First-principles data

At the r²SCAN level, La2Au4ZnGe3 in P-4m2 shows a resistivity × MFP, worst axis of 27.7 ×10⁻¹⁶ Ω m².

At the r²SCAN level, Ni$_3$IrCu$_2$ in Fddd shows a total magnetic moment per atom of 0.45 Bohr magnetons per atom.